{"formula": "methylated amorphous SiO2 (a model of SiOCH), with 2.8 Si-CH3 and 1.4 OH per nm², carrying the product of C-H* + RuO4 → C-(RuO4·H)*", "case": "reaction RuO2(OH)(μ-O)* + H2 → RuHO(OH)2(μ-O)*, 1.45 nm² cell", "xc": "r²SCAN+rVV10", "remark": "one patch of a glass that a learned potential made; the slab may have a lower form", "newly formed H-O bond length in the product [Å]": 0.97, "newly formed Ru-H bond length in the product [Å]": 1.59}